1T-TaSe2, -0.75% equibiaxial strain in (0001) / PBE+D3(BJ) / lowest optical phonon at the zone centre (negative if imaginary): 157.2 cm⁻¹
CdZnHf2O6 (R3) / MACE-MPA-0 (machine-learned potential) / lowest optical phonon at the zone centre (negative if imaginary): 98.65 cm⁻¹
tetragonal Mn6FeNi7 (P4/mmm, #123) / SevenNet-0 (machine-learned potential) (remark: doubtful: it relaxed to a cell whose proportions differ from the given one's by over 8%) / lowest optical phonon at the zone centre (negative if imaginary): 44.13 cm⁻¹
Zn2NCl (P3m1), +1% biaxial strain in the (0001) plane / PBE+D3(BJ) / lowest optical phonon at the zone centre (negative if imaginary): 69.67 cm⁻¹